HSE06+D3(BJ) gives orthorhombic SbAs$_3$ (Fdd2, orthorhombic) (remark: doubtful: it includes the strain energy of another functional's geometry) a formation energy per atom of 0.04 eV per atom. optB86b-vdW gives a 2D sheet of tetragonal Ni$_5$GaSe$_2$ (I4/mmm, tetragonal) (1L) (remark: doubtful: it includes the strain energy of another functional's geometry) a formation energy per atom of -0.30 eV per atom. BLYP predicts that Hf5In3 (P4/mmm) (remark: doubtful: it includes the strain energy of another functional's geometry) has a formation energy per atom of -0.04 eV per atom. vdW-DF-cx gives Co6Fe3Al2In (Immm) (remark: doubtful: it includes the strain energy of another functional's geometry) a formation energy per atom of -0.20 eV per atom.